Computed values

TASK gives RbNaLi₂S₂ (#99) a computed energy band gap of 5.2 eV.
DFT-LDA gives Nb₃Zn (#221) (remark: doubtful) an average electron speed at the Fermi level of 3.751 10⁵ m/s.
r2SCAN meta-GGA gives Ba2Au3Ge (Pmm2) a Debye temperature from elastic wave velocities of 155.8 K.
vdW-DF-C09 predicts that YSbO₃ (#160) has a computed direct band gap of 3.428 eV.